La₈P₃NTe₄ (R3̄m), neutral P antisite on the Te site (site 2 of 2), 32-atom cell
functional: HSE06
density of electronic states g(E) within roughly 0.4 eV on either side of the Fermi level: 0.315 states/eV per atom

Co3Ni7 (C2/m), neutral Co vacancy (next to 12 Ni), 30-atom cell
functional: HSE06
remark: doubtful: the run may have ended in a false, metastable or unconverged electronic or spin state
density of electronic states g(E) within roughly 0.4 eV on either side of the Fermi level: 0.294 states/eV per atom
spin polarization near the Fermi level: -29.85 %
cell spin magnetic moment: 32.27 μ_B
largest atomic spin magnetic moment: 2.124 μ_B

MgPd₇Te₂ (I4/mmm)
functional: optB88-vdW
density of electronic states g(E) within roughly 0.4 eV on either side of the Fermi level: 0.467 states/eV per atom

Ti₃Nb₂Al₂ (R3̄m), neutral Al antisite on the Ti site (next to 4 Al, 6 Nb and 4 Ti), 28-atom cell
functional: PBEsol
density of electronic states g(E) within roughly 0.4 eV on either side of the Fermi level: 0.978 states/eV per atom

CrZn₆ (I4/mmm), In-for-Zn substitution (site 1 of 2), 1 in 24
functional: HSEsol
density of electronic states g(E) within roughly 0.4 eV on either side of the Fermi level: 0.258 states/eV per atom
cell spin magnetic moment: 0.093 μ_B
largest atomic spin magnetic moment: 3.328 μ_B

ordered CaPd₂Ge₁.₅Si₀.₅ (C222), Zr-for-Ca substitution, 1 in 6
functional: HSE06
density of electronic states g(E) within roughly 0.4 eV on either side of the Fermi level: 0.354 states/eV per atom

Mn6CN2 (P-31m), P substituting for N, 1 in 6
functional: SOGGA
density of electronic states g(E) within roughly 0.4 eV on either side of the Fermi level: 0.799 states/eV per atom
spin polarization near the Fermi level: 8.92 %
cell spin magnetic moment: 38.09 μ_B
largest atomic spin magnetic moment: 2.231 μ_B

Pd₂Ge (P31m), Sb-for-Ge substitution (site 2 of 2), 1 in 9
functional: PBEsol
density of electronic states g(E) within roughly 0.4 eV on either side of the Fermi level: 0.203 states/eV per atom

HfSn₃S₇Te (P3m1), In-for-Hf substitution, 1 in 4
functional: r²SCAN
density of electronic states g(E) within roughly 0.4 eV on either side of the Fermi level: 0.204 states/eV per atom

InGa₅N₅Sb (P3m1), As-for-N substitution (site 3 of 5), 1 in 15
functional: HSE06
density of electronic states g(E) within roughly 0.4 eV on either side of the Fermi level: 0.101 states/eV per atom

chromium aluminum carbide MAX phase (P6₃/mmc)
functional: optB88-vdW
density of electronic states g(E) within roughly 0.4 eV on either side of the Fermi level: 0.865 states/eV per atom

orthorhombic MnAl₆
functional: WC
density of electronic states g(E) within roughly 0.4 eV on either side of the Fermi level: 0.334 states/eV per atom

Nb₄AlC₂P (P6̄m2)
functional: r2SCAN+SOC
density of electronic states g(E) within roughly 0.4 eV on either side of the Fermi level: 0.369 states/eV per atom

IrCo₂Al₄ (R3̄m), neutral N in an interstitial position, 28-atom cell
functional: v2-sregTM
density of electronic states g(E) within roughly 0.4 eV on either side of the Fermi level: 0.582 states/eV per atom

In₇N₃P₃As (Cm), Si-for-In substitution (site 1 of 7), 7.14% Si
functional: r²SCAN
density of electronic states g(E) within roughly 0.4 eV on either side of the Fermi level: 0.109 states/eV per atom

La₅Cu₄P₄O₄Cl₂ (I4/mmm), neutral Cl antisite on the Cu site, 38-atom cell
functional: r²SCAN
remark: doubtful: the cell, or its vacuum, may be too small for this result
density of electronic states g(E) within roughly 0.4 eV on either side of the Fermi level: 0.165 states/eV per atom

A15 triniobium aluminide
functional: PBEsol
density of electronic states g(E) within roughly 0.4 eV on either side of the Fermi level: 1.262 states/eV per atom

AuAl₇ (Fm3̄m), In-for-Al substitution (next to 12 Al), 1 in 56
functional: HSE12s+SOC
remark: doubtful
density of electronic states g(E) within roughly 0.4 eV on either side of the Fermi level: 0.318 states/eV per atom

Ti2MnSe3S3 (Cm)
functional: HSE06
density of electronic states g(E) within roughly 0.4 eV on either side of the Fermi level: 0.102 states/eV per atom
spin polarization near the Fermi level: 69.96 %
largest atomic spin magnetic moment: 3.518 μ_B

Mg3Y3PtCuZn (P3), neutral Pt-on-Mg antisite, 27-atom cell
functional: HSE06
density of electronic states g(E) within roughly 0.4 eV on either side of the Fermi level: 0.631 states/eV per atom

Hf₂ZrN₂ (R3m), neutral Hf vacancy (site 2 of 2), 35-atom cell
functional: optB88-vdW
remark: doubtful: the average over energy may be far from the value at the Fermi level itself, and can even change the other way
density of electronic states g(E) within roughly 0.4 eV on either side of the Fermi level: 0.533 states/eV per atom

Cu₄Zn₈Sn (C2/m), neutral Cu antisite on the Zn site (10-fold site), 26-atom cell
functional: BEEF-vdW
density of electronic states g(E) within roughly 0.4 eV on either side of the Fermi level: 0.294 states/eV per atom

SrMg₂InSn (I4mm)
functional: r2SCAN+SOC
density of electronic states g(E) within roughly 0.4 eV on either side of the Fermi level: 0.250 states/eV per atom

Ti₂Ni (Fd3̄m), Ag-for-Ti substitution (6-fold site), 1 in 16
functional: PBEsol
density of electronic states g(E) within roughly 0.4 eV on either side of the Fermi level: 1.433 states/eV per atom

Ta₂PdNiSi₄ (Pm)
functional: PBEsol
density of electronic states g(E) within roughly 0.4 eV on either side of the Fermi level: 0.399 states/eV per atom

Ba₂ZnIn (I4/mmm)
functional: r²SCAN
density of electronic states g(E) within roughly 0.4 eV on either side of the Fermi level: 0.740 states/eV per atom
Hill-averaged shear modulus GH: 14.89 GPa
polycrystalline Young's modulus (Hill): 36.96 GPa
elastic modulus C11: 46.73 GPa
elastic modulus C12: 7.73 GPa
elastic modulus C13: 16.94 GPa

Ti₅Ir₆Zn (C2/m)
functional: r2SCAN+D3(BJ)
density of electronic states g(E) within roughly 0.4 eV on either side of the Fermi level: 0.604 states/eV per atom

Ga₅AlN₅As (Cm)
functional: HSE06
density of electronic states g(E) within roughly 0.4 eV on either side of the Fermi level: 0.027 states/eV per atom

Ir₂Pd₃ (R3̄m)
functional: r²SCAN
density of electronic states g(E) within roughly 0.4 eV on either side of the Fermi level: 1.198 states/eV per atom

ordered LaPd₂Ga₀.₅Al₁.₅ (C222), neutral H in an interstitial position, 30-atom cell
functional: HSE06
density of electronic states g(E) within roughly 0.4 eV on either side of the Fermi level: 0.493 states/eV per atom

Y₅ZrSb₆ (C2/m)
functional: r2SCAN+SOC
density of electronic states g(E) within roughly 0.4 eV on either side of the Fermi level: 0.265 states/eV per atom

Ti₅Co₆Cu (Immm)
functional: PBEsol
density of electronic states g(E) within roughly 0.4 eV on either side of the Fermi level: 0.917 states/eV per atom
Hill-averaged shear modulus GH: 51.43 GPa
polycrystalline Young's modulus (Hill): 142.1 GPa
Voigt-Reuss-Hill Poisson ratio ν_VRH: 0.382
polycrystalline longitudinal sound velocity: 6.015 km s⁻¹
S-wave velocity of the polycrystalline material: 2.630 km s⁻¹